Computed values

crystal  case  theory  remark  bond dissociation energy at 0 K [eV]
gas-phase dissociation Ru(chd)(CO) → Ru(chd) + CO  chd: 1,3-cyclohexadiene  PBE0-D3(BJ)//ωB97X-D3(BJ)  not checked against measurements  2.47
gas-phase dissociation Ni(CO)2(SMe2) → Ni(CO)(SMe2) + CO  -  r2SCAN-D4//ωB97X-D3(BJ)  not checked against measurements  1.87